First-principles data

TaPt$_{3}$Se$_{8}$ in P2/m, #10, +2.4% biaxial strain in the (100) plane; PBE+D3(BJ); energy relative to the unstrained structure 9.253 meV/atom; average of the two in-plane principal stresses (tension taken as positive) 2.974 GPa